First-principles data

Yb2Pd3Ge5 (space group Ibam, orthorhombic); PBEsol, quasi-harmonic to first order; average linear thermal expansion coefficient from 300 to 1000 K calculated with PBEsol 13.9 10⁻⁶/K; direction-averaged linear CTE at 300 K from PBEsol 13.3 10⁻⁶/K; PBEsol Grüneisen parameter γ at 300 K 1.82; PBEsol thermal pressure coefficient at 300 K 4.05 MPa/K
Cu3Ge4As7 (space group C2, monoclinic); PBEsol, quasi-harmonic to first order; average linear thermal expansion coefficient from 300 to 1000 K calculated with PBEsol 7.0 10⁻⁶/K; direction-averaged linear CTE at 300 K from PBEsol 6.3 10⁻⁶/K; PBEsol Grüneisen parameter γ at 300 K 0.76; PBEsol thermal pressure coefficient at 300 K 1.39 MPa/K